Relaxed structures from a DFT study of SiH4 adsorbed on Ru(10-15) precovered with 2.4 Me-amd per nm²

They can include metastable forms and reference structures, such as a clean host or a free molecule. Learned potentials proposed many of the starting structures, and made any amorphous part.

A slab (C16H40N8Ru100Si), relaxed in rev-vdW-DF2 with the first 50 atoms held:
165
Lattice="14.2115 0 0 -6.4626 11.9131 0 0 0 25" pbc="T T F"
Ru 7.378 0.919 6
Ru 6.086 3.301 6
Ru 4.793 5.684 6
Ru 3.501 8.067 6
Ru 2.208 10.449 6
Ru 0.273 0.148 6.134
Ru -1.02 2.53 6.134
Ru -2.312 4.913 6.134
Ru -3.605 7.296 6.134
Ru -4.897 9.678 6.134
Ru 4.793 1.058 6.803
Ru 3.501 3.441 6.803
Ru 2.208 5.824 6.803
Ru 0.916 8.206 6.803
Ru -0.377 10.589 6.803
Ru 11.899 0.287 6.937
Ru 10.607 2.67 6.937
Ru 9.314 5.053 6.937
Ru 8.022 7.435 6.937
Ru 6.729 9.818 6.937
Ru 2.208 1.198 7.607
Ru 0.916 3.581 7.607
Ru -0.377 5.963 7.607
Ru -1.669 8.346 7.607
Ru -2.962 10.729 7.607
Ru 9.314 0.427 7.741
Ru 8.022 2.81 7.741
Ru 6.729 5.192 7.741
Ru 5.437 7.575 7.741
Ru 4.144 9.957 7.741
Ru -0.377 1.338 8.411
Ru -1.669 3.72 8.411
Ru -2.962 6.103 8.411
Ru -4.254 8.485 8.411
Ru -5.547 10.868 8.411
Ru 6.729 0.567 8.544
Ru 5.437 2.949 8.544
Ru 4.144 5.332 8.544
Ru 2.852 7.714 8.544
Ru 1.559 10.097 8.544
Ru 11.25 1.477 9.214
Ru 9.957 3.86 9.214
Ru 8.665 6.242 9.214
Ru 7.372 8.625 9.214
Ru 6.08 11.008 9.214
Ru 4.144 0.706 9.348
Ru 2.852 3.089 9.348
Ru 1.559 5.471 9.348
Ru 0.267 7.854 9.348
Ru -1.026 10.237 9.348
Ru 8.663 1.612 10.017
Ru 7.381 4.02 10.033
Ru 6.101 6.392 10.048
Ru 4.812 8.768 10.033
Ru 3.492 11.142 10.018
Ru 1.567 0.853 10.116
Ru 0.278 3.24 10.131
Ru -1.022 5.607 10.131
Ru -2.313 8.008 10.113
Ru -3.6 10.381 10.129
Ru 6.078 1.755 10.779
Ru 4.78 4.139 10.762
Ru 3.488 6.521 10.783
Ru 2.201 8.911 10.765
Ru 0.907 11.289 10.764
Ru 13.174 0.973 10.939
Ru 11.892 3.356 10.927
Ru 10.582 5.731 10.934
Ru 9.309 8.123 10.943
Ru 8 10.521 10.928
Ru 3.48 1.883 11.646
Ru 2.178 4.256 11.65
Ru 0.891 6.66 11.631
Ru -0.38 9.044 11.629
Ru -1.686 11.425 11.638
Ru 10.575 1.101 11.718
Ru 9.283 3.46 11.721
Ru 5.409 10.666 11.718
Ru 7.962 5.852 11.86
Ru 6.654 8.247 11.857
Ru 0.865 2.033 12.333
Ru -0.398 4.369 12.346
Ru -3.001 9.203 12.346
Ru -4.282 11.555 12.33
Ru -1.688 6.85 12.411
Ru 7.955 1.202 12.469
Ru 6.636 3.593 12.468
Ru 5.314 5.965 12.477
Ru 4.029 8.388 12.475
Ru 2.748 10.761 12.484
Ru 12.541 2.15 13.148
Ru 11.306 4.563 13.121
Ru 9.986 6.965 13.136
Ru 8.731 9.391 13.078
Ru 7.475 11.795 13.139
Ru 2.869 6.187 13.214
Ru 5.466 1.449 13.298
Ru 4.113 3.77 13.294
Ru 1.589 8.558 13.299
Ru 0.258 10.891 13.297
N 8.251 6.161 13.951
H -1.112 7.34 13.962
N 7.183 8.36 13.959
H 8.283 4.105 14.379
H 5.602 9.659 14.422
C 8.165 7.47 14.483
H 10.716 4.161 14.581
Si -1.789 5.914 14.684
H 10.067 1.906 14.816
C 8.102 5.054 14.91
C 6.223 8.908 14.932
H -2.09 11.43 14.932
N 12.1 1.485 15.047
N -0.396 10.21 15.13
N 13.982 0.147 15.183
H 7.561 0.835 15.324
N 5.768 1.915 15.298
N 3.974 3.383 15.296
H 2.066 4.233 15.301
H 7.07 5.06 15.308
H 5.569 8.094 15.297
N 1.253 8.581 15.313
H -4.893 11.008 15.339
H -0.544 5.488 15.432
C 10.779 1.73 15.633
H 2.943 7.399 15.62
C -1.688 10.688 15.632
H 8.825 5.114 15.739
H -2.419 9.86 15.69
C 13.003 0.826 15.79
H -2.555 6.634 15.78
C 0.21 9.242 15.837
H 6.719 9.392 15.788
C 8.537 7.638 15.946
C 6.949 1.432 16.013
C 4.918 2.706 15.967
C 2.85 3.97 16.026
C -5.553 11.611 15.98
H 10.432 0.851 16.205
H 9.471 7.103 16.163
C 2.031 7.686 16.168
H 8.709 8.697 16.171
H 10.767 2.623 16.283
H 1.502 0.556 16.354
H 7.569 2.269 16.387
H 1.474 6.763 16.41
H 3.137 4.888 16.569
H 7.751 7.26 16.625
H -1.605 11.16 16.628
H 2.411 3.254 16.744
H -5.859 10.999 16.847
H 6.686 0.787 16.872
H 2.344 8.176 17.108
H -1.356 8.481 17.09
C -0.335 8.882 17.197
C 12.933 0.858 17.297
C 5.06 2.846 17.463
H -0.314 1.192 17.709
H 12.158 1.544 17.651
H 6.06 3.236 17.711
H 0.267 8.125 17.704
H 6.27 11.77 17.714
H -0.401 9.769 17.846
H 4.317 3.526 17.888
H 4.968 1.87 17.966

A slab (C16H40N8Ru100Si), relaxed in rev-vdW-DF2 with the first 50 atoms held:
165
Lattice="14.2115 0 0 -6.4626 11.9131 0 0 0 25" pbc="T T F"
Ru 7.378 0.919 6
Ru 6.086 3.301 6
Ru 4.793 5.684 6
Ru 3.501 8.067 6
Ru 2.208 10.449 6
Ru 0.273 0.148 6.134
Ru -1.02 2.53 6.134
Ru -2.312 4.913 6.134
Ru -3.605 7.296 6.134
Ru -4.897 9.678 6.134
Ru 4.793 1.058 6.803
Ru 3.501 3.441 6.803
Ru 2.208 5.824 6.803
Ru 0.916 8.206 6.803
Ru -0.377 10.589 6.803
Ru 11.899 0.287 6.937
Ru 10.607 2.67 6.937
Ru 9.314 5.053 6.937
Ru 8.022 7.435 6.937
Ru 6.729 9.818 6.937
Ru 2.208 1.198 7.607
Ru 0.916 3.581 7.607
Ru -0.377 5.963 7.607
Ru -1.669 8.346 7.607
Ru -2.962 10.729 7.607
Ru 9.314 0.427 7.741
Ru 8.022 2.81 7.741
Ru 6.729 5.192 7.741
Ru 5.437 7.575 7.741
Ru 4.144 9.957 7.741
Ru -0.377 1.338 8.411
Ru -1.669 3.72 8.411
Ru -2.962 6.103 8.411
Ru -4.254 8.485 8.411
Ru -5.547 10.868 8.411
Ru 6.729 0.567 8.544
Ru 5.437 2.949 8.544
Ru 4.144 5.332 8.544
Ru 2.852 7.714 8.544
Ru 1.559 10.097 8.544
Ru 11.25 1.477 9.214
Ru 9.957 3.86 9.214
Ru 8.665 6.242 9.214
Ru 7.372 8.625 9.214
Ru 6.08 11.008 9.214
Ru 4.144 0.706 9.348
Ru 2.852 3.089 9.348
Ru 1.559 5.471 9.348
Ru 0.267 7.854 9.348
Ru -1.026 10.237 9.348
Ru 8.665 1.611 10.012
Ru 7.373 3.996 10.017
Ru 6.084 6.4 10.033
Ru 3.522 11.149 10.034
Ru 1.571 0.85 10.128
Ru 0.275 3.236 10.119
Ru -1.013 5.62 10.128
Ru -2.317 7.993 10.13
Ru 4.807 8.771 10.056
Ru -3.606 10.39 10.117
Ru 6.085 1.765 10.753
Ru 4.787 4.134 10.78
Ru 3.48 6.517 10.776
Ru 2.205 8.901 10.758
Ru 0.903 11.288 10.788
Ru 13.171 0.991 10.932
Ru 11.884 3.353 10.941
Ru 10.6 5.737 10.927
Ru 9.292 8.114 10.933
Ru 8.016 10.505 10.946
Ru 3.478 1.902 11.645
Ru 2.184 4.276 11.643
Ru 0.888 6.649 11.643
Ru -0.393 9.034 11.629
Ru -1.684 11.434 11.628
Ru 10.581 1.135 11.719
Ru 9.29 3.484 11.71
Ru 7.994 5.838 11.72
Ru 6.665 8.223 11.86
Ru 5.367 10.628 11.857
Ru 0.891 2.021 12.333
Ru -0.443 4.408 12.334
Ru -1.684 6.756 12.337
Ru -2.976 9.229 12.418
Ru -4.289 11.591 12.351
Ru 7.939 1.236 12.477
Ru 6.668 3.596 12.47
Ru 5.32 5.966 12.475
Ru 4.01 8.331 12.488
Ru 2.745 10.753 12.471
Ru 12.647 2.265 13.148
Ru 10.02 6.945 13.119
Ru 8.702 9.349 13.131
Ru 7.437 11.774 13.084
Ru 11.234 4.526 13.151
Ru 0.311 10.969 13.217
Ru 5.432 1.395 13.283
Ru 4.193 3.773 13.31
Ru 2.794 6.182 13.308
Ru 1.544 8.573 13.295
N 6.976 8.535 13.942
H -2.356 9.684 13.965
N 5.893 10.725 13.955
H 10.764 0.093 14.439
H 6.948 6.479 14.375
C 6.885 9.842 14.475
H 9.466 6.551 14.596
H 8.708 4.363 14.737
Si -3.066 8.274 14.687
H 1.906 3.907 14.897
C 6.852 7.438 14.913
C 4.894 11.213 14.919
N 10.715 3.849 15.029
N 1.779 5.993 15.093
N 12.556 2.451 15.2
H 4.218 10.381 15.195
N 5.016 1.413 15.281
N 4.615 3.696 15.338
N 1.341 8.265 15.298
H -1.578 11.245 15.259
H 0.115 1.362 15.422
H 0.321 4.495 15.431
H 5.858 7.497 15.387
H -1.815 7.815 15.402
C 1.411 4.648 15.535
H 4.446 5.773 15.474
C 9.377 4.116 15.57
H 7.637 7.465 15.685
H 1.347 10.316 15.675
C 11.549 3.115 15.78
C 1.264 7.018 15.789
H -3.801 8.994 15.8
H 5.352 11.621 15.832
C 7.258 10 15.939
C 4.995 0.139 15.996
C 4.872 2.549 15.978
C -0.631 1.861 16.058
H 8.971 3.222 16.077
C 4.717 4.928 16.117
H 8.197 9.473 16.148
C 1.02 9.39 16.174
H 7.422 11.056 16.176
H 9.373 4.972 16.269
H -0.065 9.468 16.361
H 5.746 5.088 16.488
H 1.703 4.454 16.584
H 6.478 9.605 16.615
H -0.536 11.875 16.562
H 4.135 0.067 16.686
H -0.104 2.626 16.658
H 13.162 1.121 16.762
H -0.299 6.069 16.907
H 4.032 4.935 16.984
C 0.557 6.739 17.093
H 1.547 9.323 17.144
C 11.362 3.028 17.277
C 5.027 2.561 17.48
H 11.032 2.019 17.579
H 10.627 3.753 17.637
H 0.171 7.647 17.561
H 12.314 3.222 17.791
H 5.827 3.26 17.77
H 1.221 6.229 17.808
H 5.279 1.576 17.88
H 4.106 2.91 17.973

A slab (C16H40N8Ru100Si), relaxed in rev-vdW-DF2 with the first 50 atoms held:
165
Lattice="14.2115 0 0 -6.4626 11.9131 0 0 0 25" pbc="T T F"
Ru 7.378 0.919 6
Ru 6.086 3.301 6
Ru 4.793 5.684 6
Ru 3.501 8.067 6
Ru 2.208 10.449 6
Ru 0.273 0.148 6.134
Ru -1.02 2.53 6.134
Ru -2.312 4.913 6.134
Ru -3.605 7.296 6.134
Ru -4.897 9.678 6.134
Ru 4.793 1.058 6.803
Ru 3.501 3.441 6.803
Ru 2.208 5.824 6.803
Ru 0.916 8.206 6.803
Ru -0.377 10.589 6.803
Ru 11.899 0.287 6.937
Ru 10.607 2.67 6.937
Ru 9.314 5.053 6.937
Ru 8.022 7.435 6.937
Ru 6.729 9.818 6.937
Ru 2.208 1.198 7.607
Ru 0.916 3.581 7.607
Ru -0.377 5.963 7.607
Ru -1.669 8.346 7.607
Ru -2.962 10.729 7.607
Ru 9.314 0.427 7.741
Ru 8.022 2.81 7.741
Ru 6.729 5.192 7.741
Ru 5.437 7.575 7.741
Ru 4.144 9.957 7.741
Ru -0.377 1.338 8.411
Ru -1.669 3.72 8.411
Ru -2.962 6.103 8.411
Ru -4.254 8.485 8.411
Ru -5.547 10.868 8.411
Ru 6.729 0.567 8.544
Ru 5.437 2.949 8.544
Ru 4.144 5.332 8.544
Ru 2.852 7.714 8.544
Ru 1.559 10.097 8.544
Ru 11.25 1.477 9.214
Ru 9.957 3.86 9.214
Ru 8.665 6.242 9.214
Ru 7.372 8.625 9.214
Ru 6.08 11.008 9.214
Ru 4.144 0.706 9.348
Ru 2.852 3.089 9.348
Ru 1.559 5.471 9.348
Ru 0.267 7.854 9.348
Ru -1.026 10.237 9.348
Ru 8.661 1.614 10.017
Ru 7.369 3.996 10.019
Ru 6.09 6.403 10.027
Ru 4.811 8.773 10.049
Ru 3.52 11.15 10.038
Ru 1.573 0.848 10.128
Ru 0.27 3.235 10.116
Ru -1.012 5.617 10.13
Ru -2.311 7.991 10.13
Ru -3.603 10.389 10.118
Ru 6.077 1.757 10.765
Ru 4.793 4.138 10.763
Ru 3.489 6.519 10.784
Ru 2.2 8.9 10.756
Ru 0.904 11.288 10.78
Ru 13.171 0.988 10.929
Ru 11.882 3.355 10.939
Ru 10.602 5.737 10.923
Ru 9.292 8.112 10.935
Ru 8.02 10.506 10.945
Ru 3.486 1.896 11.64
Ru 2.175 4.263 11.639
Ru 0.877 6.654 11.649
Ru -0.391 9.043 11.631
Ru -1.674 11.433 11.636
Ru 10.578 1.137 11.715
Ru 9.285 3.482 11.716
Ru 7.99 5.841 11.724
Ru 5.367 10.628 11.848
Ru 6.672 8.232 11.87
Ru 0.892 2.018 12.33
Ru -0.434 4.406 12.34
Ru -1.684 6.75 12.338
Ru -2.969 9.216 12.409
Ru -4.288 11.585 12.35
Ru 7.93 1.25 12.468
Ru 6.638 3.589 12.485
Ru 5.35 5.95 12.473
Ru 4.018 8.356 12.477
Ru 2.763 10.75 12.461
Ru 12.643 2.262 13.14
Ru 11.238 4.526 13.148
Ru 10.016 6.934 13.119
Ru 8.71 9.35 13.127
Ru 7.436 11.769 13.091
Ru 2.869 6.18 13.216
Ru 5.396 1.426 13.31
Ru 4.14 3.807 13.29
Ru 1.531 8.548 13.289
Ru 0.339 10.948 13.294
H -2.327 9.639 13.948
N 5.859 10.752 13.948
N 6.979 8.579 13.962
H 10.719 0.122 14.381
H 7.05 6.53 14.417
C 6.854 9.89 14.485
H 9.49 6.561 14.615
Si -3.133 8.296 14.69
H 8.745 4.282 14.818
C 6.867 7.482 14.939
C 4.872 11.284 14.902
N 10.781 3.859 15.046
H 7.84 1.123 15.165
N 4.533 1.303 15.187
N 12.665 2.522 15.186
H 4.217 10.461 15.249
H -1.566 11.155 15.182
H 0.282 1.521 15.346
N 3.956 3.554 15.301
N 1.172 8.676 15.297
N 0.984 10.985 15.269
H 1.016 6.597 15.361
H 5.845 7.477 15.358
H -1.936 7.845 15.494
C 9.463 4.12 15.633
H 3.848 5.616 15.59
H -3.923 9.065 15.733
H -3.204 11.588 15.702
C 3.98 2.33 15.85
C 11.679 3.196 15.79
H 7.605 7.568 15.752
H 5.342 11.771 15.772
C -2.141 11.884 15.76
C 7.753 0.339 15.933
C 7.21 10.08 15.949
C -0.403 2.094 15.988
C 1.133 9.845 15.956
C 3.571 4.694 16.128
C 1.094 7.437 16.067
H 9.116 3.255 16.226
H 8.158 9.577 16.178
H 7.346 11.145 16.168
H 2.481 4.727 16.309
H 9.458 5.024 16.267
H 0.157 2.965 16.382
H 8.708 0.293 16.487
H 6.952 0.659 16.625
H 6.43 9.681 16.624
H 1.989 7.282 16.699
H 0.196 7.412 16.709
H -0.699 1.461 16.844
H -1.81 11.819 16.812
H 2.599 1.27 17.111
H 4.096 4.704 17.1
C 3.34 2.08 17.196
C 11.602 3.217 17.297
C 1.267 9.845 17.459
H 2.829 2.965 17.583
H 11.416 2.209 17.706
H -1.653 3.562 17.716
H 10.815 3.888 17.654
H 2.25 9.448 17.765
H 4.084 1.756 17.941
H 0.505 9.188 17.904
H 1.147 10.843 17.888

A slab (C16H40N8Ru100Si), relaxed in rev-vdW-DF2 with the first 50 atoms held:
165
Lattice="14.2115 0 0 -6.4626 11.9131 0 0 0 25" pbc="T T F"
Ru 7.378 0.919 6
Ru 6.086 3.301 6
Ru 4.793 5.684 6
Ru 3.501 8.067 6
Ru 2.208 10.449 6
Ru 0.273 0.148 6.134
Ru -1.02 2.53 6.134
Ru -2.312 4.913 6.134
Ru -3.605 7.296 6.134
Ru -4.897 9.678 6.134
Ru 4.793 1.058 6.803
Ru 3.501 3.441 6.803
Ru 2.208 5.824 6.803
Ru 0.916 8.206 6.803
Ru -0.377 10.589 6.803
Ru 11.899 0.287 6.937
Ru 10.607 2.67 6.937
Ru 9.314 5.053 6.937
Ru 8.022 7.435 6.937
Ru 6.729 9.818 6.937
Ru 2.208 1.198 7.607
Ru 0.916 3.581 7.607
Ru -0.377 5.963 7.607
Ru -1.669 8.346 7.607
Ru -2.962 10.729 7.607
Ru 9.314 0.427 7.741
Ru 8.022 2.81 7.741
Ru 6.729 5.192 7.741
Ru 5.437 7.575 7.741
Ru 4.144 9.957 7.741
Ru -0.377 1.338 8.411
Ru -1.669 3.72 8.411
Ru -2.962 6.103 8.411
Ru -4.254 8.485 8.411
Ru -5.547 10.868 8.411
Ru 6.729 0.567 8.544
Ru 5.437 2.949 8.544
Ru 4.144 5.332 8.544
Ru 2.852 7.714 8.544
Ru 1.559 10.097 8.544
Ru 11.25 1.477 9.214
Ru 9.957 3.86 9.214
Ru 8.665 6.242 9.214
Ru 7.372 8.625 9.214
Ru 6.08 11.008 9.214
Ru 4.144 0.706 9.348
Ru 2.852 3.089 9.348
Ru 1.559 5.471 9.348
Ru 0.267 7.854 9.348
Ru -1.026 10.237 9.348
Ru 8.662 1.619 10.017
Ru 7.373 4.003 10.021
Ru 6.09 6.388 10.026
Ru 4.792 8.771 10.017
Ru 3.502 11.147 10.015
Ru 1.569 0.853 10.123
Ru 0.281 3.229 10.127
Ru -1.014 5.613 10.122
Ru -2.306 7.995 10.123
Ru -3.595 10.379 10.12
Ru 6.074 1.755 10.764
Ru 4.785 4.144 10.784
Ru 3.499 6.528 10.763
Ru 2.202 8.909 10.785
Ru 0.916 11.294 10.767
Ru 10.598 5.741 10.937
Ru 9.298 8.137 10.947
Ru 8.014 10.518 10.94
Ru 13.173 0.996 10.954
Ru 11.883 3.362 10.955
Ru -0.401 9.037 11.65
Ru -1.683 11.422 11.648
Ru 10.579 1.117 11.699
Ru 3.487 1.891 11.652
Ru 9.279 3.495 11.725
Ru 2.194 4.262 11.655
Ru 7.997 5.88 11.732
Ru 0.894 6.646 11.652
Ru 6.702 8.275 11.729
Ru 5.426 10.653 11.722
Ru 0.877 2.021 12.346
Ru -0.412 4.387 12.349
Ru -1.709 6.788 12.345
Ru -2.997 9.166 12.342
Ru -4.273 11.543 12.328
Ru 7.928 1.244 12.475
Ru 6.675 3.597 12.466
Ru 5.389 6.026 12.462
Ru 4.084 8.388 12.473
Ru 2.785 10.772 12.471
Ru 11.341 4.599 13.117
Ru 10 6.967 13.084
Ru 8.698 9.368 13.135
Ru 12.513 2.201 13.153
Ru 1.61 8.579 13.212
Ru 7.507 11.741 13.155
Ru 5.44 1.377 13.294
Ru 4.189 3.855 13.296
Ru 2.86 6.175 13.268
Ru 0.305 10.948 13.298
H 5.228 11.735 14.736
N 11.279 1.881 14.805
H 7.758 7.16 14.807
H 9.972 0.2 14.917
H 3.042 1.658 14.888
N 10.63 4.107 14.95
N 7.908 9.231 15.026
H 6.42 3.289 15.143
C 10.992 0.506 15.226
N 4.915 0.774 15.181
N 7.685 11.529 15.199
N 4.651 4.407 15.26
N 3.017 6.059 15.307
H 10.297 6.14 15.321
N 0.194 11.16 15.341
H 0.402 1.635 15.425
C 10.509 2.833 15.353
H 8.818 5.13 15.425
H 0.371 4.248 15.478
H 1.392 7.359 15.484
C 9.899 5.156 15.649
C 7.57 7.921 15.576
H 1.922 10.024 15.582
C 3.613 1.197 15.705
H 6.496 7.855 15.834
C 7.652 10.318 15.769
H 8.761 1.735 15.911
C 5.862 3.872 15.891
C 3.965 5.343 15.932
C -0.808 11.843 15.915
C 0.04 0.804 16.045
H 3.034 0.331 16.069
C 2.255 7.028 16.086
C 1.109 10.42 16.205
H 11.083 0.381 16.322
H 6.524 4.678 16.254
H 2.86 7.919 16.338
C 9.468 2.445 16.376
H 13.279 1.115 16.461
H 3.7 1.945 16.515
H -1.106 5.949 16.455
H 8.169 7.678 16.474
H 5.636 3.189 16.731
H 8.894 3.304 16.731
Si -0.433 4.636 16.67
H 10.054 5.117 16.744
H 0.611 9.571 16.708
H 0.752 0.654 16.876
H -1.447 3.593 16.999
H 1.855 6.602 17.023
H 1.561 11.066 16.981
H 9.919 1.942 17.246
C 7.299 10.148 17.227
H 6.403 9.514 17.316
C 4.247 5.631 17.388
C -1.101 11.63 17.38
H 4.576 6.676 17.517
H -1.469 10.605 17.554
H 7.085 11.104 17.713
H 4.613 0.419 17.758
H 5.012 4.976 17.809
H 8.106 9.642 17.78
H 0.473 4.762 17.859
H 3.331 5.509 17.984
H -0.187 11.748 17.979

A slab (C16H40N8Ru100Si), relaxed in rev-vdW-DF2 with the first 50 atoms held:
165
Lattice="14.2115 0 0 -6.4626 11.9131 0 0 0 30" pbc="T T F"
Ru 7.378 0.919 6
Ru 6.086 3.301 6
Ru 4.793 5.684 6
Ru 3.501 8.067 6
Ru 2.208 10.449 6
Ru 0.273 0.148 6.134
Ru -1.02 2.53 6.134
Ru -2.312 4.913 6.134
Ru -3.605 7.296 6.134
Ru -4.897 9.678 6.134
Ru 4.793 1.058 6.803
Ru 3.501 3.441 6.803
Ru 2.208 5.824 6.803
Ru 0.916 8.206 6.803
Ru -0.377 10.589 6.803
Ru 11.899 0.287 6.937
Ru 10.607 2.67 6.937
Ru 9.314 5.053 6.937
Ru 8.022 7.435 6.937
Ru 6.729 9.818 6.937
Ru 2.208 1.198 7.607
Ru 0.916 3.581 7.607
Ru -0.377 5.963 7.607
Ru -1.669 8.346 7.607
Ru -2.962 10.729 7.607
Ru 9.314 0.427 7.741
Ru 8.022 2.81 7.741
Ru 6.729 5.192 7.741
Ru 5.437 7.575 7.741
Ru 4.144 9.957 7.741
Ru -0.377 1.338 8.411
Ru -1.669 3.72 8.411
Ru -2.962 6.103 8.411
Ru -4.254 8.485 8.411
Ru -5.547 10.868 8.411
Ru 6.729 0.567 8.544
Ru 5.437 2.949 8.544
Ru 4.144 5.332 8.544
Ru 2.852 7.714 8.544
Ru 1.559 10.097 8.544
Ru 11.25 1.477 9.214
Ru 9.957 3.86 9.214
Ru 8.665 6.242 9.214
Ru 7.372 8.625 9.214
Ru 6.08 11.008 9.214
Ru 4.144 0.706 9.348
Ru 2.852 3.089 9.348
Ru 1.559 5.471 9.348
Ru 0.267 7.854 9.348
Ru -1.026 10.237 9.348
Ru 8.663 1.619 10.018
Ru 7.373 4.003 10.021
Ru 6.089 6.388 10.026
Ru 4.792 8.77 10.018
Ru 3.504 11.147 10.015
Ru 1.568 0.852 10.123
Ru 0.281 3.23 10.126
Ru -1.014 5.614 10.121
Ru -2.307 7.995 10.122
Ru -3.595 10.38 10.12
Ru 6.073 1.755 10.766
Ru 4.786 4.146 10.779
Ru 3.498 6.527 10.76
Ru 2.202 8.908 10.785
Ru 0.917 11.295 10.765
Ru 10.598 5.74 10.939
Ru 9.296 8.136 10.946
Ru 8.012 10.519 10.94
Ru 13.172 0.996 10.957
Ru 11.883 3.363 10.957
Ru 3.489 1.888 11.649
Ru -0.402 9.037 11.648
Ru -1.683 11.424 11.647
Ru 10.58 1.117 11.701
Ru 9.28 3.496 11.725
Ru 2.195 4.264 11.653
Ru 7.997 5.881 11.732
Ru 0.897 6.646 11.655
Ru 6.7 8.274 11.731
Ru 5.426 10.654 11.721
Ru 0.878 2.026 12.344
Ru -0.413 4.387 12.347
Ru -1.709 6.788 12.345
Ru -2.998 9.166 12.341
Ru -4.273 11.543 12.327
Ru 7.927 1.242 12.477
Ru 6.669 3.596 12.468
Ru 5.381 6.024 12.468
Ru 4.08 8.376 12.478
Ru 2.784 10.771 12.469
Ru 11.342 4.6 13.12
Ru 10 6.968 13.084
Ru 8.698 9.373 13.136
Ru 12.514 2.202 13.156
Ru 1.61 8.583 13.213
Ru 7.507 11.745 13.157
Ru 5.449 1.375 13.299
Ru 4.185 3.847 13.292
Ru 2.852 6.173 13.28
Ru 0.308 10.941 13.293
H 5.228 11.728 14.725
H 3.029 1.634 14.84
N 11.27 1.873 14.801
H 7.824 7.191 14.85
H 9.971 0.182 14.922
N 10.598 4.093 14.939
N 7.951 9.265 15.044
C 10.992 0.495 15.221
N 4.886 0.726 15.164
H 6.41 3.391 15.208
N 7.712 11.563 15.206
C 10.475 2.816 15.33
N 4.547 4.343 15.276
H 8.759 5.098 15.35
N 2.792 5.861 15.303
H 10.232 6.121 15.308
N 0.155 11.101 15.335
H 0.421 1.678 15.41
H 1.019 6.959 15.368
C 9.83 5.131 15.615
C 7.62 7.959 15.607
H 1.855 9.919 15.593
C 3.562 1.123 15.653
H 8.662 1.773 15.741
H 6.542 7.888 15.849
C 7.715 10.359 15.787
H 2.965 0.238 15.935
C 5.762 3.881 15.949
C -0.866 11.767 15.895
C 0.063 0.851 16.038
C 3.742 5.173 15.954
C 1.781 6.585 16.069
C 1.039 10.33 16.206
H 11.094 0.371 16.316
C 9.38 2.411 16.289
H 13.299 1.161 16.449
H 6.323 4.72 16.399
H 3.611 1.821 16.51
H 8.207 7.732 16.517
H 2.205 7.449 16.613
H 5.55 3.135 16.737
H 8.83 3.27 16.68
H 9.944 5.087 16.715
H 0.515 9.487 16.691
H 1.262 5.927 16.79
H 0.774 0.713 16.871
H 1.494 10.96 16.994
H 9.76 1.823 17.136
C 7.463 10.195 17.267
C -1.219 11.494 17.338
C 3.953 5.383 17.434
H 6.63 9.495 17.435
H -1.591 10.461 17.452
H 4.676 6.203 17.597
H 4.478 0.265 17.713
H 8.348 9.765 17.766
H 7.22 11.144 17.752
H 4.355 4.487 17.922
H 3.022 5.662 17.939
H -0.331 11.584 17.98
H -4.257 7.942 19.488
H -4.008 10.352 19.704
H -2.078 8.899 19.999
Si -3.546 9.031 20.218
H -3.846 8.931 21.673
